{"formula": "t-HfO2 (101) slab in vacuum (P42/nmc, 5 cation layers)", "case": "indexed with a = 3.6 Å, b = 3.6 Å, c = 5.2 Å, coverage of 5 H2O per 45 Å² on each surface", "xc": "one-shot HSE06 on r²SCAN+rVV10 orbitals and geometries", "remark": "not checked against measurements; it may have no barrier to the lower form; some molecules are loosely bound and turn easily; sensitive to the arrangement of H; only metastable; the k-mesh can miss a band edge", "mean IE of the two faces [eV]": 6.38, "mean electron affinity of the two faces [eV]": 0.75}
{"formula": "isolated slab with 5 metal-atom layers built from bulk Fm-3m ZrO2 in the (111) orientation", "case": "double-sided H2O adsorption, 2 per side per 45 Å² cell", "xc": "r²SCAN+rVV10", "remark": "not checked against measurements; the film left that phase as it relaxed, and what it became depends on the search; sensitive to the arrangement of H; the k-mesh can miss a band edge", "mean IE of the two faces [eV]": 6.90, "mean electron affinity of the two faces [eV]": 2.20}
{"formula": "freestanding (111)-oriented Hf0.5Zr0.5O2 thin film 6 cation layers thick, cut from the ferroelectric orthorhombic Pca2_1 phase", "case": "polar axis c, Hf and Zr in alternate planes, with 1 × (OH⁻ added on the positive face and H⁺ added on the negative face), doped with 2 Gd for Hf and 1 O vacancy per 45 Å² cell, dopants in the outermost cation layer at the polarization's negative face", "xc": "r²SCAN+rVV10", "remark": "not checked against measurements; includes a lasting rearrangement of the host; sensitive to the arrangement of H; the k-mesh can miss a band edge; 4f levels left out", "ionisation potential at the positive polar surface [eV]": 6.57, "IP (P⁻ surface) [eV]": 5.17, "electron affinity (EA) on the face with positive polarisation charge [eV]": 2.61, "E_vac − E_CBM at the negative polar face [eV]": 1.20, "theoretical VBM–CBM gap (counting any surface states) [eV]": 3.97}
{"formula": "(100) slab in vacuum with 6 cation layers cleaved from bulk α-PbO2-type GeO2 (space group Pbcn)", "case": "indexed with a = 4.3 Å, b = 5.3 Å, c = 4.8 Å, coverage of 1 HF per 25 Å² on each surface", "xc": "one-shot HSE06 on r²SCAN+rVV10 orbitals and geometries", "remark": "not checked against measurements; sensitive to the arrangement of H; the k-mesh can miss a band edge", "mean IE of the two faces [eV]": 9.77, "mean electron affinity of the two faces [eV]": 5.63, "theoretical VBM–CBM gap (counting any surface states) [eV]": 4.14}
{"formula": "isolated slab of 6 cation layers cleaved from bulk rutile SnO2 (P42/mnm) along the (100) plane", "case": "(2×1) surface cell of 30 Å², 3 HF adsorbed per side", "xc": "r²SCAN+rVV10", "remark": "not checked against measurements; some molecules are loosely bound and turn easily; sensitive to the arrangement of H; the k-mesh can miss a band edge", "mean IE of the two faces [eV]": 8.86, "mean electron affinity of the two faces [eV]": 6.62, "theoretical VBM–CBM gap (counting any surface states) [eV]": 2.24}
{"formula": "t-Hf0.5Zr0.5O2 (100) slab in vacuum (P42/nmc, 8 cation layers)", "case": "(hkl) in the 3.6 × 3.6 × 5.2 Å cell setting, Hf/Zr ordered in alternate planes, in-plane εxx = εyy = -3%, no adsorbates", "xc": "r²SCAN+rVV10", "remark": "not checked against measurements; the film left that phase as it relaxed, and what it became depends on the search; the k-mesh can miss a band edge", "mean IE of the two faces [eV]": 6.08, "mean electron affinity of the two faces [eV]": 2.38}
{"formula": "a free-standing (111) film of 6 cation layers cut from polar orthorhombic (Pca21) ZrO2", "case": "polar axis c, with 1 × (OH⁻ added on the positive face and H⁺ added on the negative face), doped with 1 Al for Zr and 1 interstitial H per 46 Å² cell, dopants in the outermost cation layer at the polarization's negative face", "xc": "one-shot HSE06 on r²SCAN+rVV10 orbitals and geometries", "remark": "not checked against measurements; includes a lasting rearrangement of the host; sensitive to the arrangement of H; the k-mesh can miss a band edge", "ionisation potential at the positive polar surface [eV]": 7.29, "IP (P⁻ surface) [eV]": 7.56, "electron affinity (EA) on the face with positive polarisation charge [eV]": 2.09, "E_vac − E_CBM at the negative polar face [eV]": 2.37, "theoretical VBM–CBM gap (counting any surface states) [eV]": 5.19}